B3LYP-D4/C-PCM run on second intermediate in the cleavage of the Ga–O bond of the Ga2O3 cluster model Ga(OH)2(H2O)-OGa(OH)2(H2O) by HF2⁻ in aqueous solution, 3 further explicit waters, etchant at 1 mol/L, a path on which the metal first binds the new group; at this point: with the bond whole and a new group other than water on the metal finished: Ga(central)–O(leaving) bond length = 1.930 Å